Simulation summary

ωB97X-D3(BJ) run on gaseous MoCp(NO)⁻, quartet, anion of: (cyclopentadienyl)(nitrosyl)molybdenum finished: length of the shortest bond between central Mo and ligand C = 2.461 Å, longest center-to-ligand Mo–C distance = 2.489 Å, Mo–N separation = 1.750 Å, angle subtended at Mo by the cyclopentadienyl ring centre and the N atom = 152 deg
r²SCAN run on wurtzite AlN with Sc on 50% of the cation sites, with the dopants filling adjacent basal planes in turn, stress-free, Al24Sc24N48 cell (remark: the same calculation in r2SCAN+rVV10 missed its lab check) finished: basal-plane high-frequency permittivity ε∞,11, 3 ∥ c = 5.37, εzz^∞ (z ∥ c) = 5.30
ωB97X-D3(BJ) run on gaseous GeOF2⁻, doublet, anion of: difluorooxogermanium finished: Hirshfeld charge on Ge = 0.23 e, Hirshfeld charge on O = -0.57 e, q_Hirshfeld per F atom = -0.33 e, Ge Hirshfeld spin population = 0.56, O Hirshfeld spin population = 0.30, Hirshfeld spin density on each fluorine atom = 0.07
scalar-relativistic LDA run on free pair of neutral germanium and yttrium atoms, lowest-lying state found, measured from the free-atom dissociation limit (remark: not checked against measurements) finished: potential energy of interaction with the atoms 1.3 Å apart = 40.69 eV, potential energy of interaction with the atoms 1.4 Å apart = 26.03 eV, potential energy of interaction with the atoms 1.5 Å apart = 16.30 eV, potential energy of interaction with the atoms 1.6 Å apart = 9.826 eV, potential energy of interaction with the atoms 1.8 Å apart = 2.530 eV, potential energy of interaction with the atoms 2 Å apart = -0.897 eV
HSE run on m-HfO2, Mo_i defect, charge -3, spin 1/2, about C1 symmetry, nucleus: Hf with 7 O at 2.10 to 2.28 Å and 1 Mo at 2.55 Å, 2.55 Å from the atom with the most spin (remark: hardly checked against measurements for such a metal; this charge is never the stable one; the orbital term is left out, and may be large; the isotropic part lacks core polarization) finished: Hf-177 isotropic HFCC = 41.0 MHz, ¹⁷⁷Hf dipolar HFC A_dip (A∥ = A_iso + 2A_dip) = 6.29 MHz
RPBE//rev-vdW-DF2 run on AlHF2(a) → AlF2(a) + H(a) on IrAl(110)-Al/Ir (remark: a bond is so stretched that an adsorbate may be little more than its pieces) finished: activation barrier relative to the adsorbed reactant = 0.19 eV
r2SCAN+rVV10 run on Si0.5Ge0.5(100)-2×1 with 1 ML of H (one on every dimer atom), Hf atom (in C4H12HfO4; bonded to 4 O, and to Ge of the surface) of reacted Hf(OMe)4 (inserted into a surface Ge-Si bond), coverage = 0.82/nm2 (remark: one random arrangement of the alloy; other products may be lower) finished: shortest Hf–O bond length = 1.90 Å, distance from Hf to its farthest bonded O neighbor = 2.29 Å, Hf–Ge(surf) bond length = 2.79 Å, z − z(top heavy atom of the adsorbate-free surface) = 2.6 Å
HSE run on F adatom on free-standing monolayer InSe (remark: the same atoms are lower as another defect; such sites, shapes and spins missed their lab check) finished: QB(F) at q = 0 = -0.75 e, net spin polarization N_↑ − N_↓ in the -1 charge state = 0.0 μB, F–In bond length to the nearest neighbor (q = -1) = 2.02 Å, perpendicular height of the F atom above the sheet's outermost atomic plane for q = -1 = 1.53 Å, QB(F) at q = -1 = -0.78 e